Calculated properties

HSE06 on r²SCAN geometries run on low-density a-InGaZnO4 (ρ = 5.24 g/cm³), Zn atom (bonded to 4 O; 3.61 Å from the defect) at interstitial H (charge +1; as a hydroxyl; nearest metals Zn at 2.4 Å, In at 2.6 Å, In at 2.9 Å, In at 3.1 Å and Ga at 3.2 Å) (remark: such values missed their lab check; a learned potential made the glass) finished: C_Q(⁶⁷Zn) = -12.7 MHz